Calculated properties

When an inhibitor layer of imidazole (bound by imidazole → C3H3N2* + ½ H2) on clean TiN(100) surface (A = 1.78 nm² per cell) is calculated with optB88-vdW//r2SCAN+rVV10 (remark: r2SCAN+rVV10 missed its lab check on layers' densities and losses), the differential adsorption reaction energy per molecule, 0 → 0.6 molecules/nm² (negative = exothermic) is -1.20 eV, the differential adsorption reaction energy per molecule, 0.6 → 1.1 molecules/nm² (negative = exothermic) is -1.24 eV, the differential adsorption reaction energy per molecule, 1.1 → 1.7 molecules/nm² (negative = exothermic) is -1.27 eV, the differential adsorption reaction energy per molecule, 1.7 → 2.2 molecules/nm² (negative = exothermic) is -1.08 eV, the differential adsorption reaction energy per molecule, 2.2 → 3.4 molecules/nm² (negative = exothermic) is -0.90 eV and the differential adsorption reaction energy per molecule, 3.4 → 3.9 molecules/nm² (negative = exothermic) is -1.00 eV.
When the reaction O-H* + Hf(OEt)4 → O-Hf(OEt)3* + EtOH (first ligand exchange) on α-cristobalite SiO₂(101) with single silanols (one OH per surface Si) at 4.9 per nm² (A = 1.63 nm² per surface cell) is calculated with RPBE//r2SCAN+rVV10 (remark: not checked against measurements), the energy of adsorption before reaction, with negative values for bound states is 0.57 eV, the ΔE_rxn from the separated reactants to the separated products is -0.12 eV, the best-site reaction energy including product desorption, from separated reactants to separated products (best of the sites found) is -0.04 eV, the ΔE_rxn from the separated reactants to the adsorbed products, prior to desorption is 0.05 eV and the E_des (product) is -0.17 eV.
We ran PBEsol + Boltzmann transport on fluorite-type NiSi₂ (remark: the same calculation in r2SCAN missed its lab check) and found that its resistivity due to electron-phonon scattering at 295 K is 10.8 μΩ·cm, its resistivity due to electron-phonon scattering at 373 K is 14.2 μΩ·cm and its resistivity due to electron-phonon scattering at 673 K is 26.6 μΩ·cm.
When the aqueous [Ta(H₃SiO₄)₂(OH)₃(H₂O)] complex (octahedral, singlet, ligand bound by 2 O, protonated at O ×6; ligand, in any protonation state: silicate) is calculated with ωB97M-V/SMD//B3LYP-D4 with 12 explicit outer waters, the total IAO charge on the outer water molecules is 0.21 e.
When the P21/c monoclinic phase of Hf₀.₅Zr₀.₅O₂ with Sr dopants at 3.12% of cation sites and charge-neutralizing O vacancies at 1.56% of sites (in-plane lattice fixed to the polar phase's (001) plane at -1% biaxial strain, most stable orientation of this phase, one Zr₁₆Hf₁₅SrO₆₃ special quasirandom structure) is calculated with LDA (remark: not checked against measurements), the minimum pseudocubic lattice parameter is 4.953 angstrom, the second-longest pseudocubic lattice parameter is 5.155 angstrom and the longest pseudocubic lattice constant is 5.276 angstrom.
We ran binary-encounter-Bethe (BEB) theory on Hartree-Fock orbitals with an ωB97M-V threshold on gaseous AlMe(AsH3) (name: (arsine)(methyl)aluminium) (remark: not checked against measurements) and found that its peak electron-impact TICS is 12.6 Å² and its electron impact energy at maximum σ_ion is 55 eV.
We ran HSE06 on interstitial Ir in monoclinic HfO2 (space group P21/c) (net spin 2 μB at charge +5 and 1 μB at charge +4) (remark: an unsure charge correction) and found that its total mass-weighted distortion ΔQ (+5/+4) is 2.35 amu^½ Å and its peak atomic displacement for the +5/+4 charge-state pair is 0.13 angstrom.
When adsorbed AlH₂(acac) on the mixed Al/Sc-terminated Al₃Sc(111) surface (acac: acetylacetonate) is calculated with RPBE//rev-vdW-DF2 (remark: the same calculation in rev-vdW-DF2 missed its lab check), the E_ads (negative if bound) is 0.10 eV and the formation energy ΔEf with respect to solid aluminum and gaseous CH₄, H₂O and H₂ is 5.29 eV.
When Ir(cod) adsorbed on Ir(211) (cod: 1,5-cyclooctadiene) is calculated with rev-vdW-DF2, the minimum Ir-Ir bond length between adsorbate and surface is 2.63 angstrom, the longest intra-adsorbate Ir-C bond length is 2.21 angstrom and the d_max(C-C) within the adsorbate is 1.54 angstrom.
We ran HSE06 on C on O's site next to F on O's site in beta-Ga2O3 (space group C2/m) (charge 0, spin 1/2, on the O site with 3 Ga at a mean 1.91 Å and the O site with 3 Ga at a mean 1.87 Å, about C1 symmetry, nucleus: O with 3 Ga at 1.87 to 1.93 Å, 3.04 Å from the atom with the most spin) (remark: this charge is never the stable one) and found that its l = 1 component of the spin population in the atom's PAW sphere is 0.009 electrons.
When gaseous Mo(C6H6)(CO)2 (name: (benzene)dicarbonylmolybdenum) is calculated with r2SCAN-D4//ωB97X-D3(BJ), the relative electronic energy of the triplet (singlet = 0) is 0.37 eV.
We ran RPBE ΔSCF on r2SCAN+rVV10 geometries on a Cl atom (bonded to Si) of intact adsorbed SiHCl3 on bare NiSi(010), in the setting Pnma, whose b is the shortest axis (coverage 0.89 per nm²) (remark: not checked against measurements; the thin slab distorts; the surface is metastable, as it has a lower form; at best metastable, as a reacted form is lower) and found that its chemical shift of the chlorine 2p3/2 binding energy relative to chlorine bonded to silicon in SiHCl₃ vapour, corrected by adding the work function of the adsorbate-free surface is -2.77 eV.
When one Ag dopant at a first-layer Rh lattice site of the Rh(110) slab is calculated with r2SCAN+rVV10 on rescaled rev-vdW-DF2 geometries (remark: the same calculation in rev-vdW-DF2 missed its lab check on pure metals), the E_sub (Ag replacing Rh, solid Ag and Rh as references) is -0.30 eV and the impurity segregation energy, E(this site) − E(same site type 5.2 Å deep) is -1.40 eV.
When an isolated pair of neutral In and La atoms (lowest electronic state found, head-on collision, by centre-of-mass energy) is calculated with scalar-relativistic PBE0 (remark: not checked against measurements), the minimum internuclear distance at a collision energy of 1 eV is 2.301 angstrom, the minimum internuclear distance at a collision energy of 3 eV is 2.133 angstrom, the minimum internuclear distance at a collision energy of 10 eV is 1.879 angstrom, the minimum internuclear distance at a collision energy of 30 eV is 1.597 angstrom, the minimum internuclear distance at a collision energy of 100 eV is 1.266 angstrom and the minimum internuclear distance at a collision energy of 300 eV is 0.997 angstrom.
When N trapped at a vacancy of Ta in TaC (space group Fm-3m) (N next to 5 Ta, host C displaced off the lattice sites) is calculated with r2SCAN, the lowest of the three local vibrational mode energies of N (host atoms fixed) is 57 meV, the intermediate ħω of the three localized N modes in a rigid host lattice is 57 meV and the energy of the highest of the three local vibrational modes of N in a frozen host lattice is 59 meV.
When hydrogenation of the surface acac ligand to Hacac* by NH₃*, leaving NH₂*, on Mo(111) (Hacac: acetylacetone (enol), acac: acetylacetonate) is calculated with harmonic transition-state theory on RPBE//rev-vdW-DF2, the log10 of the forward reaction rate per site in s⁻¹ at unit coverages and 200 °C is 0.3, the log10 of the forward reaction rate per site in s⁻¹ at unit coverages and 300 °C is 2.3, the log10 of the forward reaction rate per site in s⁻¹ at unit coverages and 400 °C is 3.7 and the lg(k_rev/s⁻¹) at 300 °C, site-normalised, unit coverages is 7.6.
When an isolated pair of neutral F and Fe atoms (lowest electronic state found, the interaction energy over the bare nuclei's repulsion) is calculated with scalar-relativistic r2SCAN (remark: not checked against measurements), the φ(r = 0.125 Å) is 0.420, the φ(r = 0.15 Å) is 0.364, the φ(r = 0.2 Å) is 0.276, the φ(r = 0.25 Å) is 0.214, the φ(r = 0.3 Å) is 0.171 and the φ(r = 0.35 Å) is 0.140.
When the reaction SiHN(CH3)2* → N(CH3)2* + SiH* on Si-terminated ZrSi2(021) (axes c < a < b) is calculated with r2SCAN+rVV10//rev-vdW-DF2 (remark: the same calculation in rev-vdW-DF2 missed its lab check), the activation energy from the adsorbed reactant is 0.43 eV.
When the reaction Hf(NMe2)4 → Hf(NMe2)3* + NMe2* (Hf(NMe2)4 = tetrakis(dimethylamido)hafnium) on amorphous InGaZnO₄ surface with an OH density of 6.9 nm⁻² (A = 1.16 nm² per cell) is calculated with r2SCAN+rVV10 (remark: crowded by its periodic images; one patch of a glass that a learned potential made; the saddle may be that of another motion; the slab has a lower form), the qB(reacting O, TS) from Bader charge analysis is -1.29 e, the qB(reacting Ga, TS) from Bader charge analysis is 1.92 e, the qB(reacting Hf, TS) from Bader charge analysis is 2.53 e and the qB(reacting N, TS) from Bader charge analysis is -1.26 e.
We ran rev-vdW-DF2 on MoS₂ (4 ML, layer sequence AbA BcB AbA BcB) (notation starts at the bottom, capitals mark anions, charge added by symmetric dual gating, carriers thermalized at 300 K, structure kept fixed, step is the potential change from the lower vacuum to the upper, each extrapolated to the plane centered between the outermost atoms) (remark: the same calculation in r2SCAN+rVV10 missed its lab check) and found that its potential step at a p-type carrier density of 3×10¹³ cm⁻² is -61.0 mV, its potential step at a p-type carrier density of 1×10¹³ cm⁻² is -68.4 mV, its potential step at a p-type carrier density of 0.3×10¹³ cm⁻² is -65.6 mV, its potential jump at n = p = 0 is -63.0 mV, its electrostatic potential difference across the stack at an electron concentration of 0.3×10¹³ cm⁻² is -63.2 mV and its electrostatic potential difference across the stack at an electron concentration of 1×10¹³ cm⁻² is -57.9 mV.
We ran HSE06 ΔSCF on r2SCAN geometries on an In atom (with a share of the trapped electrons; neighbours O at 2.16, 2.18, 2.22 and 2.26 Å; nearest metal In at 2.80 Å; 3.87 Å from the defect) at interstitial H (charge -1; as a hydroxyl; nearest metals In at 2.6 Å, In at 2.7 Å, Zn at 2.8 Å, Ga at 2.8 Å and Zn at 3.2 Å) in amorphous In-Ga-Zn oxide (In:Ga:Zn = 2:1:1) (remark: not checked against measurements; a learned potential made the glass; it may ionize in a larger cell; metals trap two of the electrons, and in HSE06 such forms are almost never as stable as charge +1; without the cell's charged background, about 0.2 eV higher per unit of positive charge) and found that its In 3d core-level shift (CLS) from the mean In binding energy in the pristine film is -0.80 eV.
We ran r2SCAN+rVV10 on Si-doped polar orthorhombic Hf₀.₅Zr₀.₅O₂ (Pca2₁) with Si on 6.25% of cation sites (no applied stress, Hf₁₅Zr₁₅Si₂O₆₄ quasirandom supercell (one configuration), homogeneous reversal via polar-spacer layer interchange) and found that its mean anion–cation relative displacement is 0.437 angstrom and its effective anion charge averaged over the switching path is -1.94 e.
When the reaction Ru(tmm)(CO)3 → Ru(tmm)(CO)2* + CO (Ru(tmm)(CO)3 = tricarbonyl(trimethylenemethane)ruthenium) at a full inhibitor layer of CF3COOH (bound by CF3COOH + NH2* → C2O2F3* + NH3; 3.4 per nm²), less one molecule per cell, on amorphous Si3N4 with 4.3 NH2 and 4.3 NH per nm² (1.16 nm² cell) is calculated with r2SCAN+rVV10 (remark: not checked against measurements; an unconfirmed saddle; its edge-sharing tetrahedra may be unusually reactive; one patch of a glass that a learned potential made; the slab has a lower form), the saddle-point energy relative to the isolated reactants is 1.11 eV, the activation barrier relative to the adsorbed state is 1.89 eV and the increase in TS energy caused by the inhibitor, relative to the uninhibited surface, each at its best site is 0.19 eV.
We ran r2SCAN on HSE06 geometries on the complex formed by an interstitial hydrogen atom and an interstitial hydrogen atom in monoclinic ZrO₂ (charge +1, spin 1/2, about C1 symmetry, nucleus: Zr with 7 O at 2.07 to 2.27 Å, 3.25 Å from the atom with the most spin) (remark: hardly checked against measurements for such a metal; this charge is never the stable one; much of the isotropic part may be the PAW potential's error; the isotropic part is numerically unsure by about 3 MHz; the orbital term is left out, and may be large; the isotropic part lacks core polarization; in a test radical the isotropic part was over 25% off the all-electron value) and found that its isotropic component of the ⁹¹Zr hyperfine tensor is 24.3 MHz.